HZO (HfZrO<sub>4</sub>) (Pc, no. 7), Ti-for-Hf substitution, N↑ − N↓ equivalent to 0 μB at q = 0 and 1 μB at q = -1 by DD-r2SCAN (remark: the host also self-traps holes; such values missed their lab check) → vertical emission energy for radiative hole capture at charge state -1 2.87 eV, vertical hole photoionization energy of the defect in charge state 0 5.13 eV
cubic Y2O3 (Ia-3), Cu on Y's site, on the Y site with 6 O neighbours at a mean 2.28 Å, net spin 2 μB at charge 0 and 1 μB at charge -1, in a metastable form at charge -1 by DD-r2SCAN (remark: the host also self-traps holes; such values missed their lab check) → vertical emission energy for radiative hole capture at charge state -1 0.96 eV, vertical hole photoionization energy of the defect in charge state 0 3.49 eV
α-alumina, complex formed by a Mg-for-Al substitution and the H interstitial, N↑ − N↓ equivalent to 2 μB at q = +2 and 1 μB at q = +1 by HISS (remark: it has rearranged away from the named sites; one charge is never the lowest (negative U); such values missed their lab check) → E<sub>em</sub> for electron capture at q = +2 (vertical, if radiative) 6.75 eV, vertical hole photoionization energy of the defect in charge state +2 2.70 eV
alpha-quartz SiO2 (P3221), Ge on Si's site next to Sn on Si's site, net spin 0 μB at charge 0 and 1 μB at charge -1 by r2SCAN meta-GGA (remark: the same atoms are lower as another defect; such energies were too low in their lab check) → E<sub>em</sub> for electron capture at q = 0 (vertical, if radiative) 0.13 eV, vertical photoionization energy for electron emission from charge state -1 3.49 eV, vertical emission energy for radiative hole capture at charge state -1 3.12 eV, vertical hole photoionization energy of the defect in charge state 0 6.48 eV
monoclinic hafnium oxide (P2<sub>1</sub>/c, no. 14), complex formed by a N-for-O substitution and a N-for-O substitution, on O bonded to 3 Hf at 2.08 Å on average and O bonded to 3 Hf at 2.08 Å on average, magnetization 1 μB per cell at charge +1 and 0 μB per cell at charge 0 by HISS (remark: it has rearranged away from the named sites; one charge is never the lowest (negative U); such values missed their lab check) → E<sub>em</sub> for electron capture at q = +1 (vertical, if radiative) 1.71 eV, vertical photoionization energy for electron emission from charge state 0 4.59 eV
diamond cubic Si (Fd-3m), Pt on Si's site next to interstitial F, net spin 0 μB at charge +1 and 1 μB at charge 0, in a metastable form at charge 0 by r2SCAN meta-GGA (remark: it has rearranged away from the named sites; such energies were too low in their lab check) → E<sub>em</sub> for electron capture at q = +1 (vertical, if radiative) 0.12 eV, vertical photoionization energy for electron emission from charge state 0 0.22 eV, vertical emission energy for radiative hole capture at charge state 0 0.56 eV, vertical hole photoionization energy of the defect in charge state +1 0.66 eV
carbon (C) (Fd-3m, no. 227), substitutional Na, net magnetization 0 μB (q = +1), 1 μB (q = 0), metastable geometry for q = 0 by DD-r2SCAN (remark: the spin is unsure; may be a broken-symmetry spin state; such values missed their lab check) → E<sub>em</sub> for electron capture at q = +1 (vertical, if radiative) 3.50 eV, vertical photoionization energy for electron emission from charge state 0 3.97 eV, vertical emission energy for radiative hole capture at charge state 0 1.61 eV, vertical hole photoionization energy of the defect in charge state +1 2.09 eV
monoclinic ZrO2 (P21/c), Y on Zr's site, net spin 2 μB at charge +1 and 1 μB at charge 0, in a metastable form at charge 0 by DD-r2SCAN (remark: the same atoms are lower as another defect; such values missed their lab check) → E<sub>em</sub> for electron capture at q = +1 (vertical, if radiative) 3.85 eV
cubic indium oxide, complex formed by a Ga-for-In substitution and the In vacancy, on In bonded to 6 O at 2.19 Å on average and In bonded to 6 O at 2.19 Å on average, magnetization 3 μB per cell at charge +2 and 2 μB per cell at charge +1 by r2SCAN meta-GGA (remark: the same atoms are lower as another defect; such energies were too low in their lab check) → E<sub>em</sub> for electron capture at q = +2 (vertical, if radiative) 1.25 eV